{"formula": "TaV2W3", "sg": "Amm2", "xc": "hybrid DFT (HSE06)", "remark": "without LO-TO splitting", "highest zone-center phonon [cm-1]": 274}
{"formula": "zinc metasilicate (ZnSiO3)", "sg": "R3c", "xc": "hybrid DFT (HSE06)", "remark": "without LO-TO splitting", "highest zone-center phonon [cm-1]": 852}
{"formula": "NdSF", "sg": "Cmme", "xc": "PBEsol+U", "magnetic moment [μB/atom]": 0.00}
{"formula": "GeSi5", "sg": "Imm2", "case": "-2.25% [010] uniaxial strain", "xc": "DFT-PBEsol", "lowest optical phonon at the zone centre (negative if imaginary) [cm⁻¹]": 109.1, "mean lattice thermal conductivity at 300 K [W/(m K)]": 53.06, "mean lattice thermal conductivity at 300 K with a single isotope of each element [W/(m K)]": 57.69}